Computed values

Within r²SCAN, the recoil ejection of AlH from the surface of initially bare Al(111), then modified (added H: 4.8 per nm²) (kick along the outward normal to the group AlH as a whole, which has 3 Al-Al and 2 Al-H bonds to the surface and whose Al lies 1.49 Å below the highest atom, 0.83 nm² cell at 0 K) is found to have a mean Al-Al bond length between it and the surface before the kick of 2.71 Å, a mean Al–H anchoring bond length, pre-kick of 1.70 Å, a length of the group's internal Al-H bond before the kick of 1.58 Å, a net charge of the group from Bader analysis before the impulse of 1.00 e, a Bader charge on the kicked Al atom before the kick of 1.67 e and an average Bader charge on the bonded Al neighbours prior to recoil of 0.31 e.